BFCl2 (Cmcm), at a pressure of 3 GPa; RS-DDH; theoretical E_gap 8.59 eV